Simulation summary

crystal  space group  case  theory  average DOS within approximately ±0.2 eV of the Fermi level [states/eV per atom]  spin polarisation near the Fermi level [%]  maximum local spin moment [μ_B]
ZrWCoSi2  I-4m2, tetragonal  (100) slab, 7.5 Å thick film  BLYP  0.837  -0.27  0.167